Task: estimate the DFT-PBE result for CdHg2 [P6/mmm].
Answer: crystallographic density Dx 10.84 g/cm3, average nearest-neighbor distance 3.117 Å, lattice parameter a 5.399 Å, c lattice constant 3.118 Å and ⟨dNN⟩ (Cd site, 14-fold coordination) 3.433 Å